Simulation summary

Rb$_2$SbF$_5$ (rubidium pentafluoroantimonate(III)) (Cmcm) by DFT-PBEsol (remark: doubtful) -> directionally averaged hole effective mass (harmonic mean) 7.572 m_e
ordered Rb$_{0.5}$Na$_{0.5}$PbAs (P3m1) by DFT-PBEsol (remark: doubtful: the gap is so narrow that the bands may be inverted) -> directionally averaged hole effective mass (harmonic mean) 0.349 m_e
ordered K$_{0.5}$Li$_{0.5}$Br (Cmcm) by DFT-PBEsol -> directionally averaged hole effective mass (harmonic mean) 1.127 m_e
BiSbSnTe$_4$ (P2/m) by LAK -> directionally averaged hole effective mass (harmonic mean) 0.122 m_e
CsFeI$_3$ (C2/m) by DFT-r2SCAN -> directionally averaged hole effective mass (harmonic mean) 1.680 m_e, Voigt–Reuss–Hill shear modulus 4.30 GPa, Hill-averaged Young's modulus 11.11 GPa, ω$_{max}$(Γ) of the simulation cell 263.4 cm⁻¹, largest local spin magnetic moment μ$_{spin}$ 3.481 Bohr magnetons, ν (Hill average) 0.291
Cs$_2$Te$_3$ (Immm) by DFT-PBEsol -> directionally averaged hole effective mass (harmonic mean) 1.236 m_e, Voigt–Reuss–Hill shear modulus 9.94 GPa, Hill-averaged Young's modulus 25.19 GPa, ν (Hill average) 0.267, longitudinal wave speed c$_L$ in a polycrystal 2.465 km/s
FInO$_3$Se (P2$_1$/m) by DFT (LDA) -> directionally averaged hole effective mass (harmonic mean) 1.500 m_e
BaSrMg4Ti4O14 (Cm) by optPBE-vdW (remark: doubtful) -> directionally averaged hole effective mass (harmonic mean) 1.898 m_e
ordered Hf$_{0.75}$Ti$_{0.25}$SSe (Pm), sheet, 1-layer by r2SCAN+D3(BJ) -> directionally averaged hole effective mass (harmonic mean) 0.202 m_e
PdGeS2Te (C2/m) by GLLB-SC (remark: doubtful) -> directionally averaged hole effective mass (harmonic mean) 0.776 m_e
CaO$_8$Sr$_2$V$_2$ (Cm) by DFT-HSE06 (remark: doubtful: two programs disagree under PBEsol) -> directionally averaged hole effective mass (harmonic mean) 2.458 m_e
Ni3PtO8 (P-3m1) by rev-vdW-DF2 -> directionally averaged hole effective mass (harmonic mean) 2.861 m_e, ω$_{max}$(Γ) of the simulation cell 611.7 cm⁻¹, mixing enthalpy with respect to P$\bar{3}$m1 NiO$_2$ and P$\bar{3}$m1 PtO$_2$ 18.05 meV atom⁻¹
AsB$_4$P$_2$Sb (R3m) by DFT (LDA) -> directionally averaged hole effective mass (harmonic mean) 0.307 m_e
Ga2SeS (P2/m), sheet, 1 layer by HSE06+D3(BJ) (remark: doubtful) -> directionally averaged hole effective mass (harmonic mean) 3.092 m_e
ordered Al$_2$Se$_{2.5}$S$_{0.5}$ (Cm) by LMBJ -> directionally averaged hole effective mass (harmonic mean) 0.837 m_e
KFeCl4 (P21/c) by DFT (LDA) -> directionally averaged hole effective mass (harmonic mean) 2.258 m_e, largest local spin magnetic moment μ$_{spin}$ 3.851 Bohr magnetons